First-principles data

cubic CuGaSn (F-43m, No. 216); r²SCAN; second-order elastic constant C11: 113 GPa; second-order elastic constant C12: 64.6 GPa; second-order elastic constant C44: 25.9 GPa
YNi4Al (Cmmm); r²SCAN; second-order elastic constant C11: 239 GPa; second-order elastic constant C12: 95.5 GPa; second-order elastic constant C13: 107 GPa; second-order elastic constant C22: 253 GPa; second-order elastic constant C23: 93.5 GPa; second-order elastic constant C33: 286 GPa
monoclinic V2Mo2Al (C2/m, No. 12); r²SCAN; second-order elastic constant C44: 74.5 GPa; second-order elastic constant C55: 86.3 GPa; second-order elastic constant C66: 65.2 GPa; second-order elastic constant C15: 7.2 GPa; second-order elastic constant C25: -2.3 GPa; second-order elastic constant C35: -18.5 GPa
tetragonal Sc3AgGa12 (P4/mmm, No. 123); r²SCAN (remark: elastically unstable); second-order elastic constant C11: 123 GPa; second-order elastic constant C12: 56.4 GPa; second-order elastic constant C13: 59.8 GPa; second-order elastic constant C33: 119 GPa; second-order elastic constant C44: -8.2 GPa; second-order elastic constant C66: 26.5 GPa
La3SiO2N3 (Fmm2); r²SCAN; second-order elastic constant C11: 225 GPa; second-order elastic constant C12: 110 GPa; second-order elastic constant C13: 85.2 GPa; second-order elastic constant C22: 253 GPa; second-order elastic constant C23: 101 GPa; second-order elastic constant C33: 223 GPa
monoclinic Ba2BiPdO6 (C2/m, No. 12); r²SCAN; second-order elastic constant C44: 59.0 GPa; second-order elastic constant C55: 12.9 GPa; second-order elastic constant C66: 19.7 GPa; second-order elastic constant C15: -1.3 GPa; second-order elastic constant C25: 4.7 GPa; second-order elastic constant C35: 26.2 GPa
orthorhombic LaRh5Ge2 (Immm, No. 71); r²SCAN; second-order elastic constant C11: 216 GPa; second-order elastic constant C12: 131 GPa; second-order elastic constant C13: 124 GPa; second-order elastic constant C22: 289 GPa; second-order elastic constant C23: 151 GPa; second-order elastic constant C33: 242 GPa
orthorhombic ordered SrSn0.5Si0.5 (Amm2, No. 38); r²SCAN; second-order elastic constant C11: 80.0 GPa; second-order elastic constant C12: 23.8 GPa; second-order elastic constant C13: 22.1 GPa; second-order elastic constant C22: 78.0 GPa; second-order elastic constant C23: 22.3 GPa; second-order elastic constant C33: 73.7 GPa